PBE0@PBE gives Pb2SnI6 (P3m1, no. 156) a theoretical band gap of 3.26 eV. HSE gives ordered Cs0.5Li0.5Te (P63/mmc, no. 194) (at 1.5 gigapascals) a theoretical band gap of 0.37 eV. DFT-LDA predicts that IrPd2NiGe2 (P-4m2, no. 115) ([001] axis strained by +1.6%, remaining dimensions unchanged) has a theoretical band gap of 0.00 eV. HSE06@PBE gives Cd5ZnSSe5 (Cm, no. 8) (uniaxial strain ε = +1.2% along [010]) a theoretical band gap of 1.46 eV. HSE predicts that Zr2TiGeO8 (Cm) has a theoretical band gap of 4.78 eV. Experimentally, Ba0.5Sr0.5TiO3 (alloy, Pm-3m) has an optical gap of 3.2 eV (film, spin-coated at 8000 rpm on Si(100), annealed 850 C, reflectance Tauc plot). GGA-PBEsol gives BaSrTi2O6 (Cm) (-1% uniaxial strain along [100]) a theoretical band gap of 1.86 eV. HSE predicts that Ba2SnTiO6 (P4/mmm) (-3% biaxial strain in the (001) plane) has a theoretical band gap of 3.27 eV. optB88-vdW predicts that In4P3Cl3 (P-1, no. 2) (+1% (001) biaxial strain) has a theoretical band gap of 0.00 eV. PBE+D3(BJ) gives ordered GaP0.5As0.25Sb0.25 (Cm, no. 8) a theoretical band gap of 0.00 eV. RPBE predicts that NaC (I41/acd, no. 142) (+2.25% (001) biaxial strain) has a theoretical band gap of 3.63 eV. optB88-vdW gives MgMn2SbBi (P3m1, no. 156) a theoretical band gap of 0.00 eV. PBEsol+SOC predicts that La3Pt3As4 (I-43d, no. 220) has a theoretical band gap of 0.00 eV. GGA-PBEsol predicts that TiMoAl4 (Amm2, no. 38) (+2% (010) biaxial strain) has a theoretical band gap of 0.00 eV. vdW-DF-C09 gives Si5CGe4 (I-4m2, no. 119) a theoretical band gap of 0.00 eV. As measured, unstrained CuGaO2 (phase not stated) has an optical gap of 3.6 eV (direct absorption edge, at F and L points). GGA-PBE predicts that 2H delafossite CuGaO2 (biaxially strained by +2% in the (0001) plane, cell otherwise fixed) has a theoretical band gap of 0.60 eV. HSE gives ordered Hf0.25Zr0.5Ti0.25O2 (Cm, no. 8) a theoretical band gap of 4.40 eV.